NbMo3As4 (No. 6), +0.5% biaxial strain in the (001) plane
functional: PET-MAD-S 1.6 (machine-learned potential)
volume: 16.8 Å³ per atom